First-principles data

| formula | space group | system | theory | result |
|---|---|---|---|---|
| Be3Ti | R-3m | ε_[11-20] = +1.6%, uniaxial | CHGNet 0.3.0 (machine-learned potential) | energy relative to the unstrained cell 1.074 meV/atom; uniaxial stress, positive in tension 2.081 GPa |
| Ag2CuGe | P3m1 | at 5 GPa | r²SCAN | lattice constant a 2.855 Å; lattice constant c 8.687 Å; density 9.526 g/cm³; mean distance to the nearest neighbour 2.640 Å; mean distance from the Ge site to its 12 nearest neighbours 2.769 Å |
| Be3Cu | C2/m | (010) biaxial strain, ε = -1% | LDA | density of states within about 0.2 eV of the Fermi level 0.150 states/eV per atom; energy relative to the unstrained cell 0.921 meV/atom; mean in-plane stress, positive in tension -1.692 GPa |
| Cd4ZnTe5 | Cm | -0.5% biaxial strain in the (001) plane | GGA-PBEsol | longest distance from Zn to its first shell of neighbours 2.661 Å; strain normal to the (001) plane 0.557 % |